First-principles data

Task: estimate the MACE-MPA-0 (machine-learned potential) result for a sheet of GaS.
Answer: E_form -0.66 eV per atom

Q: What does GGA-PBE give for the hafnium palladium silicide HfPdSi2 [Pmma, No. 51] (using the HfNiSi2 cell parameters)?
A: The mean NN distance is 2.512 angstrom and the average Pd-site bond length (6 nearest neighbors) is 2.506 angstrom.

Q: What does GGA-PBE give for Sr2ZrPbO6 [P4/mmm]?
A: The E_form is -2.44 eV per atom.

Q: What does RPBE give for LiAgF2 [R-3m] (-3% uniaxial strain along [1-100]) (remark: doubtful)?
A: The hole effective mass (harmonic mean over directions) is 1.276 m₀.

Task: estimate the WC result for Ba2Si3C [R32, No. 155] (remark: doubtful: it includes the strain energy of another functional's geometry).
Answer: E_form -0.07 eV per atom

Task: estimate the LAK result for GeSiCSn [Pm, No. 6].
Answer: density of states within about 0.2 eV of the Fermi energy 0.274 states/eV per atom

Task: estimate the MACE-MPA-0 (machine-learned potential) result for the zirconium platinum nickel silicide ZrPtNiSi2 [I-4m2, No. 119].
Answer: modulus of rigidity (Hill average) 74.56 GPa, VRH Young's modulus 196.3 GPa, elastic constant C11 236.0 GPa, elastic constant C12 107.9 GPa, elastic constant C13 157.0 GPa and elastic constant C33 356.0 GPa

Task: estimate the GGA-PBEsol result for L12 Pt3Sn.
Answer: density of states within about 0.2 eV of the Fermi energy 0.293 states/eV per atom and Fermi velocity averaged over the Fermi surface 3.114 10⁵ m/s

Q: What does rVV10 give for an atomically thin sheet of Bi2Al2As3I3 (using the Bi2Al2As3Br3 cell parameters) (remark: doubtful)?
A: The VBM depth below vacuum is 5.04 eV.

Q: What does PBE+D3(BJ) give for the Na-Ag-Tl compound Na4AgTl3 [P-4m2, No. 115]?
A: The computed band gap Eg is 0.00 eV.

Task: estimate the GGA-PBEsol result for anatase HfO2 [I41/amd] (remark: doubtful: it includes the strain energy of another functional's geometry).
Answer: ΔE vs. fluorite phase -14.39 meV per atom

Q: What does PBE+D3(BJ) give for Li2Sn2O5 [Ccc2] (+0.5% uniaxial strain along [010])?
A: The hole effective mass (harmonic mean over directions) is 3.296 m₀.